Calculated properties

NbRhSn (P6_3/mmc), NSP calculation; r2SCAN; ρ_calc: 10.10 g/cm^3; cohesive energy per atom: 5.44 eV/atom; density of states at the Fermi level: 0.635 per eV per atom; vs experimental value: NbRhSn (AgAsMg type, F-43m): density 9.06 g/cm³ (powder, X-ray density)
Li2SrO2 (P-3m1); r2SCAN; ρ_calc: 3.73 g/cm^3; energy above the convex hull of competing phases: 54 meV atom⁻¹; cohesive energy per atom: 4.45 eV/atom
SrGa2O4 (P21/m); r2SCAN; ρ_calc: 5.47 g/cm^3; cohesive energy per atom: 5.09 eV/atom
Pb2CdF6 (P-3m1); r2SCAN; ρ_calc: 7.45 g/cm^3; energy above the convex hull of competing phases: 19 meV atom⁻¹; cohesive energy per atom: 3.85 eV/atom
SrRhGe (Pnma); r2SCAN; ρ_calc: 7.02 g/cm^3; energy above the convex hull of competing phases: 109 meV atom⁻¹; cohesive energy per atom: 4.35 eV/atom; density of states at the Fermi level: 0.54 per eV per atom
Ba2Sr(O2)3 (Immm); r2SCAN+rVV10; ρ_calc: 5.47 g/cm^3; energy above the convex hull of competing phases: 10 meV atom⁻¹; cohesive energy per atom: 4.77 eV/atom
Ba3AuH5 (P4/mmm); r2SCAN; ρ_calc: 5.36 g/cm^3; cohesive energy per atom: 2.91 eV/atom
RbLaO2 (R-3m); r2SCAN; ρ_calc: 5.38 g/cm^3; energy above the convex hull of competing phases: -102 meV atom⁻¹; cohesive energy per atom: 5.41 eV/atom